When C9H20LiN3O2S (P-1) is calculated with r2SCAN+rVV10, the elastic modulus c44 is 4.7 GPa, the elastic modulus c55 is 5.1 GPa, the elastic modulus c66 is 7.2 GPa, the elastic modulus c14 is -0.9 GPa, the elastic modulus c15 is 0.3 GPa and the elastic modulus c16 is -1.2 GPa. We ran r2SCAN+rVV10 on Sr2LaYS4 (P2/m) and found that its elastic modulus c46 is 23.5 GPa. We ran r2SCAN+U on CaMo2O2(PO4)2 (C2/c) and found that its elastic modulus c11 is 194 GPa, its elastic modulus c12 is 97.7 GPa, its elastic modulus c13 is 70.5 GPa, its elastic modulus c22 is 239 GPa, its elastic modulus c23 is 75.2 GPa and its elastic modulus c33 is 204 GPa. When Sb2AsSe (Cm) is calculated with r2SCAN+rVV10, the elastic modulus c11 is 63.5 GPa, the elastic modulus c12 is 19.7 GPa, the elastic modulus c13 is 23.6 GPa, the elastic modulus c22 is 93.0 GPa, the elastic modulus c23 is 46.7 GPa and the elastic modulus c33 is 59.8 GPa.